Formula & System & Theory & Remark & Result \\
\hline
La substituting for Hf at the 180° domain wall on (010) in ferroelectric orthorhombic (Pca2_1) HfO2 & with the tetragonal pattern kept and the polar layers in register, at -2% biaxial strain across the polar axis, charge -1, defect at (0, 0, 0) of the non-polar parent's cell, one defect per 52 Å² of wall, wall moving with oxygen staying in its cation tetrahedron & r2SCAN+rVV10 & not checked against measurements; the wall slides freely from some places; uncorrected for its images' field, which can attract the wall & energy barrier for the domain wall to step through the defect in the easier direction 0.032 eV; activation energy of the single wall step that crosses the defect, taken in the harder direction 0.748 eV; overall energy barrier for the domain wall to pass the defect, easier direction 0.557 eV; overall barrier to wall passage through the defect, higher-barrier direction 0.918 eV \\
sphalerite ZnSe & substitutional Cl on the Se site adjacent to a vacancy on the Zn sublattice (ClSe–VZn), in its lowest form at each charge & DFT-HSE06 & not checked against measurements & formation energy change ΔE_form at the VBM for defect charge -1 and a -1.5% hydrostatic change in cell volume -68 meV; formation energy change ΔE_form at the VBM for defect charge -1 and a +1.5% hydrostatic change in cell volume 51 meV; formation energy shift for q = -1 at EF = EV under -2% in-plane biaxial strain on (001), energetically preferred orientation -154 meV; formation energy shift for q = -1 at EF = EV under +2% in-plane biaxial strain on (001), energetically preferred orientation -56 meV; change in defect formation energy at -1% strain under uniaxial stress along [110] for charge state -1, most favorable orientation, Fermi level at the VBM -68 meV; change in defect formation energy at +1% strain under uniaxial stress along [110] for charge state -1, most favorable orientation, Fermi level at the VBM -15 meV \\